DFT results

r²SCAN+rVV10 gives rhombohedral NaSc2ZrO2N2 (R-3m) an incompressibility of 159 GPa.

PBEsol predicts that trigonal LaAl2Si2 (P-3m1) has an incompressibility of 79 GPa.

r²SCAN+rVV10 predicts that orthorhombic Sn3Te2Se (Pnma) has an incompressibility of 27 GPa.

r2SCAN predicts that YRhC (P42/mmc) has an incompressibility of 144 GPa.

PBEsol predicts that tetragonal Nb2MoSe (P4/nmm) has an incompressibility of 86 GPa.

r²SCAN+rVV10 predicts that BaSbF5 (Pbcm) has an incompressibility of 32 GPa.

PBEsol gives SrCuZnAl3 (P-6m2) an incompressibility of 73 GPa.

LDA gives hexagonal PbAs (P63/mmc) an incompressibility of 64 GPa.